Computed values

Within HSE06+SOC, holes in the valence band of Bi$_{2}$MgTe$_{4}$ (R-3m, rhombohedral) is found to have a peak τ-scaled power factor σS²/τ at 300 K of 3.6 ×10¹⁰ W/(m K² s), a peak τ-scaled power factor σS²/τ at 600 K of 17 ×10¹⁰ W/(m K² s) and a peak τ-scaled power factor σS²/τ at 900 K of 34 ×10¹⁰ W/(m K² s).
Within r²SCAN+rVV10, an InSe/PbBi$_{2}$Te$_{4}$ van der Waals heterostructure is found to have an interfacial dipole of 0.018 eV.
Within r²SCAN, YMg$_{2}$Cu$_{9}$ (P6$_{3}$/mmc, hexagonal) is found to have a spectral width of the hyperbolic regime of 0.00 eV.
Within r²SCAN, $\mathrm{Vac_{Al}}^{0}$ in ZnAlAsSe (R3m, rhombohedral) (Al-rich) is found to have a change in total magnetization of 1 μ_B.
Within DD-RSH-CAM, $\mathrm{F_{S}}$ in marcasite FeS$_{2}$ is found to have an E(-/0) - E$_{VBM}$ of 1.72 eV and an E$_{CBM}$ - E(-/0) of 0.45 eV.
Sr$_{2}$BN$_{2}$Br (R-3m, rhombohedral) (at 300 K) was studied in r²SCAN, where its a-axis lattice thermal conductivity equals 7.7 W/m-K, its lattice thermal conductivity along [010] equals 7.7 W/m-K and its c-axis lattice thermal conductivity equals 3.6 W/m-K.
Osmium-189 Mössbauer spectra of TlCu$_{2}$OsCl$_{8}$ (P-1, triclinic) was studied in r²SCAN+rVV10, where its nuclear quadrupole coupling constant of osmium equals 13.47 mm/s, its V$_{zz}$(Os) equals 18.9 ×10²¹ V/m² and its asymmetry parameter of the electric field gradient at Os equals 0.17.
Within r²SCAN, Sc$_{5}$Pt$_{2}$Sb (I4/mcm, tetragonal) is found to have a V$_{zz}$(Pt) of 18.0 ×10²¹ V/m² and an asymmetry parameter of the electric field gradient at Pt of 0.05.
Within r²SCAN+rVV10, antimony-121 Mössbauer spectra of hexagonal GeSb$_{2}$Te$_{4}$ (R-3m, rhombohedral) is found to have a nuclear quadrupole coupling constant of antimony of -0.21 mm/s, a V$_{zz}$(Sb) of 0.48 ×10²¹ V/m² and an asymmetry parameter of the electric field gradient at Sb of 0.00.
Within G0W0@r²SCAN, plus r²SCAN's shift by spin-orbit coupling, Tl$_{2}$Hg$_{3}$S$_{4}$ (C2/c, monoclinic) (on the r2SCAN+rVV10 structure) is found to have a theoretical minimum vertical gap between the valence and conduction bands of 2.50 eV.
Within r²SCAN, CaAuSi (C2/m, monoclinic) is found to have a V$_{zz}$(Au) of 23.2 ×10²¹ V/m² and an asymmetry parameter of the electric field gradient at Au of 0.21.
Within r²SCAN, iridium-193 Mössbauer spectra of LaMgIrSi$_{2}$ (I-4m2, tetragonal) is found to have an Ir Mössbauer ΔE$_{Q}$ of -1.33 mm/s, a V$_{zz}$(Ir) of -8.62 ×10²¹ V/m² and an asymmetry parameter of the electric field gradient at Ir of 0.00.
Within r²SCAN+SOC, Zr2MnZn (P4/mmm) is found to have a m$_{orb}$(Zr) for M ∥ c of -0.019 μ_B, a m$_{orb}$(Mn) for M ∥ c of 0.005 μ_B, a zirconium orbital moment m$_{orb}$ for S ∥ a of -0.023 μ_B and a manganese orbital moment m$_{orb}$ for S ∥ a of -0.008 μ_B.
Within HSE06+SOC, Sr$_{2}$Zn$_{2}$As$_{3}$ (C2/m, monoclinic) is found to have an intrinsic carrier concentration at 300 K of 5.6e+13 cm^-3.
Dilute $\mathrm{O_{P}}$ in WC-type MoP was studied in r²SCAN, where its solution energy E$_{sol}$ at solute saturation equals 2.47 eV, its solute misfit volume equals -2.4 Å³ per solute atom and its strongest solute–vacancy binding energy among neighboring sites equals 0.85 eV.
LaCrFeC$_{2}$ (I-4m2, tetragonal) was studied in r²SCAN+SOC, where its m$_{orb}$(La) for M ∥ c equals -0.010 μ_B, its m$_{orb}$(Cr) for M ∥ c equals 0.014 μ_B and its lanthanum orbital moment m$_{orb}$ for S ∥ a equals -0.009 μ_B.
V2MoS6 (C2/m) was studied in r²SCAN (remark: The state that began with all its spins parallel has moments of quite other sizes, and lies 10 meV per spin above this order in r2SCAN+rVV10, which is far less than in the model. So its spins don't follow the model, and none of these values can be relied on), where its Néel temperature equals 125 K, its Curie–Weiss θ equals 34 K, its fastest spin-wave speed equals 91 km s⁻¹ and its minimum spin-wave velocity equals 24 km s⁻¹.
Within r²SCAN, SrYIrO$_{6}$ (P-31c, trigonal) is found to have a Curie temperature T$_{C}$ of 125 K, a spin-wave stiffness coefficient of 159 meV Å² and an exchange stiffness of 0.94 pJ/m.
Within r²SCAN+rVV10 with HSE06 band edges, $\mathrm{S_{N}}$ in CuC$_{3}$NH$_{4}$I (P-1, triclinic) (in equilibrium with the phases into which the crystal would decompose) is found to have a defect formation enthalpy with the Fermi energy at midgap of 1.10 eV.
Within r²SCAN, La6GeN4 (Cmcm) is found to have a V$_{zz}$(Ge) of 6.46 ×10²¹ V/m², an asymmetry parameter of the electric field gradient at Ge of 0.32, a Ge quadrupolar coupling magnitude of 30.6 MHz and a maximum germanium nuclear quadrupole resonance (NQR) frequency of 5.06 MHz.
Within r²SCAN, TaNiIr (P6$_{3}$/mmc, hexagonal) is found to have a V$_{zz}$(Ir) of -25.2 ×10²¹ V/m², an asymmetry parameter of the electric field gradient at Ir of 0.00, an Ir quadrupolar coupling magnitude of 497 MHz and a maximum iridium nuclear quadrupole resonance (NQR) frequency of 249 MHz.
Tin-119 Mössbauer spectra of HfRuRhSn (I-4m2, tetragonal) was studied in r²SCAN, where its isomeric shift of Sn referred to CaSnO$_{3}$ or SnO$_{2}$ equals 1.28 mm/s, its Sn Mössbauer ΔE$_{Q}$ equals -0.08 mm/s, its V$_{zz}$(Sn) equals 0.97 ×10²¹ V/m² and its asymmetry parameter of the electric field gradient at Sn equals 0.00.
Within r²SCAN, Ca$_{2}$Pt$_{2}$Sn (Immm, orthorhombic) is found to have a V$_{zz}$(Pt) of 30.2 ×10²¹ V/m² and an asymmetry parameter of the electric field gradient at Pt of 0.88.
Within r²SCAN, the Mössbauer signal from 197Au nuclei in RhAuTeO6 (P-31c, no. 163) is found to have an Au Mössbauer ΔE$_{Q}$ of 0.02 mm/s, a V$_{zz}$(Au) of 0.23 ×10²¹ V/m² and an asymmetry parameter of the electric field gradient at Au of 0.00.
LaTiPt2Cu (I-4m2) was studied in r²SCAN, where its asymmetry parameter of the electric field gradient at Pt equals 0.96.
Within DD-RSH-CAM, $\mathrm{Ti_{In}}$ in ZnInGaO$_{4}$ (R3m, rhombohedral) (remark: further charges may be stable; this method failed its lab check on such levels) is found to have an E$_{CBM}$ - E(0/+) of 0.62 eV.
Within HSE06+SOC, conduction electrons in ZnGeAs$_{2}$ (P-4m2, tetragonal) is found to have a S (600 K, doping 1e+18 cm⁻³) of -111 μV/K, a S (600 K, doping 1e+19 cm⁻³) of -174 μV/K and a S (600 K, doping 1e+20 cm⁻³) of -80 μV/K.
Within r²SCAN, Lu3IrO7 (P21/m) is found to have a theoretical energy gap including spin-orbit interaction of 0.60 eV.
Ag$_{2}$SnTe$_{2}$Se (Cmc2$_{1}$, orthorhombic) was studied in r²SCAN+rVV10, where its Ag RMS displacement per axis at 0 K equals 0.057 angstrom, its Sn RMS displacement per axis at 0 K equals 0.043 angstrom, its Te RMS displacement per axis at 0 K equals 0.046 angstrom and its Se RMS displacement per axis at 0 K equals 0.048 angstrom.
Within HSE06+SOC, holes in the valence band of ZnInON (Pmc2$_{1}$, orthorhombic) is found to have a S (300 K, doping 1e+18 cm⁻³) of 618 μV/K, a S (300 K, doping 1e+19 cm⁻³) of 420 μV/K, a S (300 K, doping 1e+20 cm⁻³) of 225 μV/K and a S (300 K, doping 1e+21 cm⁻³) of 75 μV/K.
a MoSi$_{2}$N$_{4}$/Bi$_{2}$Te$_{2}$Se van der Waals heterostructure was studied in r²SCAN+rVV10 with HSE06 band edges, where its conduction band offset (top layer relative to the bottom layer) equals 1.466 eV.
Within r²SCAN+rVV10 with HSE06 band edges, $\mathrm{Vac_{H}}$ in C$_{6}$H$_{5}$Cu$_{2}$N$_{5}$ (P2$_{1}$/c, monoclinic) (site 4e at 0.15 0.18 0.44, in equilibrium with the phases into which the crystal would decompose) is found to have a defect formation enthalpy with the Fermi energy at midgap of 1.51 eV.